Calculated properties

formula & system & functional & remark & result \\
\hline
clean copper (111) surface & reaction [C6H6N]* + HfCp(NMe2)3 → NMe2* + [C6H6N]Hf(C5H5)(NMe2)2 (HfCp(NMe2)3 = (cyclopentadienyl)tris(dimethylamido)hafnium) at a full inhibitor layer of aniline (bound by aniline → C6H6N* + ½ H2; 5.4 per nm²), lateral cell area: 1.48 nm² & r²SCAN+rVV10 & not checked against measurements; a surface atom is drawn up, over an unknown barrier; an inhibitor lifts off the surface, over an unknown barrier; from a constrained structure, not a true saddle & energy of the transition state with respect to the separated reactants 2.48 eV; activation energy from the adsorbed state 3.12 eV \\
a-SiO$_{2}$ slab with 4.1 surface OH per nm² & reaction Ru(tmm)(CO)3 → Ru(tmm)(CO)2* + CO (Ru(tmm)(CO)3 = tricarbonyl(trimethylenemethane)ruthenium) at a full inhibitor layer of butanoic acid (bound by nPrCOOH + OH* → C4H7O2* + H2O; 3.4 per nm²), less one molecule per cell,, lateral cell area: 1.45 nm² & optB88-vdW//r²SCAN+rVV10 & not checked against measurements; an unconfirmed saddle; one patch of a glass that a learned potential made; the slab has a lower form & energy of the transition state with respect to the separated reactants 0.76 eV; activation energy from the adsorbed state 1.56 eV; ΔE$_{TS}$ = E$_{TS}$(with inhibitor) − E$_{TS}$(without inhibitor), best site on each surface 0.05 eV \\